Computed values

According to rev-vdW-DF2, the elementary step SiH4* + Cl* ⟶ SiH3* + HCl* on Ni-terminated δ-phase Ni2Si(100) (axes b < a < c) has a Si-H bond length in the transition state (breaking bond) of 3.00 Å, a H-Cl separation at the saddle point for the nascent bond of 1.44 Å, an imaginary frequency of the transition state (magnitude, rigid slab) of 62 1/cm, a net Bader charge of the adsorbate at the transition state of 0.00 e and a ZPE correction to the forward barrier of -0.08 eV.